Calculated properties

We ran DFT-r2SCAN on W on Ga's site near the interface of amorphous HfO2 on amorphous InGa3Zn2O8 (1.5 Å into the amorphous InGa3Zn2O8 from interface 1) (remark: one site in one model; one charge is only metastable; includes a wider rearrangement of the stack) and found that its E(+3/+2) − EV, with EV of amorphous InGa₃Zn₂O₈ is 2.76 eV.